| formula | space group | system | method | remark | result |
|---|---|---|---|---|---|
| Ni2Nb | #63 | - | r²SCAN | doubtful: it includes the strain energy of another functional's geometry | energy of formation -0.2 eV/atom |
| ZnRuZr2 | #123 | - | GGA-PBEsol | - | elastic constant C33 180.2 GPa; elastic constant C44 56.72 GPa; Poisson's ratio (Hill average) 0.334; longitudinal speed of sound in a polycrystal 5.180 km/s; transverse speed of sound in a polycrystal 2.585 km/s; elastic Debye temperature 333.2 K |
| MnCr3Hf2 | #166 | point defect Zr(Hf), sublattice concentration 1/8 | HISS | - | density of states within about 0.4 eV of the Fermi level 0.374 states/eV per atom |
| In3Se4 | #166 | point defect Zr(In) (3-fold site), sublattice concentration 1/12 | LDA | - | density of states within about 0.4 eV of the Fermi level 0.271 states/eV per atom |
| TcLiF6 | #225 | point defect V(Li)^×, 32-atom supercell | r²SCAN | - | mean outward shift of the defect site's first shell of neighbours 0.058 Å; largest shift of a host atom 0.058 Å |
| AgAu2PdCa4 | #166 | point defect V(Ag)^×, supercell size: 32 atoms, reference: pure elements | HSE | doubtful: it includes the strain energy of another functional's geometry | defect formation energy 0.4 eV |
| Ca8PN4 | #216 | - | PET-OMat-S (machine-learned potential) | - | volume 23 Å³/atom |
| CuPdV3 | #107 | - | LDA (VWN) | - | density of states within about 0.4 eV of the Fermi level 0.937 states/eV per atom |
| SC16 GaAs | - | point defect Sn(Ga), sublattice concentration 1/32 | r²SCAN | doubtful | substitution energy 0.9 eV |
| (010) Zn3MgS4 surface | #8 | 3.8 Å thin film | r2SCAN+D3(BJ) | - | ionization energy 6.6 eV |
| YLuO3 | R-3 | (10-11) surface, 9.3 Å film | r²SCAN | - | electron affinity 1.5 eV |
| (101) RhNb surface | #123 | 11.4 Å thin film | r²SCAN | doubtful: the cells may differ in a second way, such as a distortion that only some of them made, so their differences needn't come from the stated change | mean distance to the nearest neighbour 2.660 Å; distance between the film's outermost nuclei 9.310 Å; shortest distance between two atoms 2.645 Å |
| rock-salt ZrC | Fm-3m | Pb substituting for Zr, 1 in 16 | r2SCAN+SOC | - | substitution energy 8.0 eV |
| Ga2PtZr2 | #127 | point defect V(Pt)^×, supercell size: 30 atoms, reference: pure elements | GGA-PBEsol | - | defect formation energy 3.9 eV |
| NbZrHfS6 | - | point defect Nb(Zr)^× in a sheet, 36-atom supercell | r2SCAN+SOC | - | density of states within about 0.4 eV of the Fermi level 0.361 states/eV per atom |
| (11-20) Al4NiPtRu2 surface | #166 | 10.5 Å thin film | HSE | - | work function 4.9 eV |
| (100) AlAgS2 surface | #33 | 16.4 Å thin film | HSE | - | ionization energy 6.6 eV |
| Zn2TiMg | #123 | point defect Hg(Zn), sublattice concentration 1/16 | GGA-PBEsol | - | substitution energy 0.0 eV |
| (010) AuScBaS3 surface | #11 | 3.9 Å thin film | LDA | doubtful: it includes the strain energy of another functional's geometry | surface energy 0.6 J/m2 |
| Sr4PSe2 | #11 | - | r²SCAN | - | density of states within about 0.4 eV of the Fermi level 0.414 states/eV per atom |
| (110) W2VGe3Si3 surface | #107 | 6.8 Å thin film | MACE-MPA-0 (machine-learned potential) | - | surface energy 1.4 J/m2 |
| hP6-WB2 | - | - | WC | - | density of states within about 0.2 eV of the Fermi level 0.123 states/eV per atom |
| (100) Hg2Cd2MgSe5 surface | #119 | 4.3 Å thin film | GGA-PBEsol | - | surface energy 0.3 J/m2 |
| GaPd5Mg | #123 | point defect V(Pd)^× (11-fold site), 28-atom supercell | LDA | - | density of states within about 0.4 eV of the Fermi level 0.655 states/eV per atom |
| (11-20) Pd2LaBaP2 surface | #164 | 4.2 Å thin film | HSE | doubtful | density of states within about 0.2 eV of the Fermi level 0.536 states/eV per atom |
| NaLi3Ti4Ir4Sn4 | P-43m | - | MACE-MPA-0 (machine-learned potential) | - | volume 16 Å³/atom |
| Ti2RuZn | P4/mmm | - | r²SCAN | - | lattice constant a 3.088 Å; lattice constant c 6.217 Å |
| Al4CuIrRu2 | #123 | point defect Cd(Al), sublattice concentration 1/16 | r2SCAN-L | - | density of states within about 0.4 eV of the Fermi level 0.353 states/eV per atom |
| (100) PtZr2Ge2 surface | #127 | 6.5 Å thin film | r²SCAN | - | surface energy 1.6 J/m2 |
| Sr3WO6 | P21/c | Mg substituting for Sr (8-fold site), 8.33% Mg | HSE | - | calculated widest gap near the Fermi level 4.650 eV; calculated gap between filled and empty levels 4.650 eV |
| (110) ZnMoZrHf surface | #99 | 11.9 Å thin film | WC | - | density of states within about 0.2 eV of the Fermi level 1.030 states/eV per atom |
| Ag2SnSiTe4 | Fmm2 | - | DD-r2SCANH | - | calculated widest gap near the Fermi level 0.837 eV; calculated gap between filled and empty levels 0.837 eV |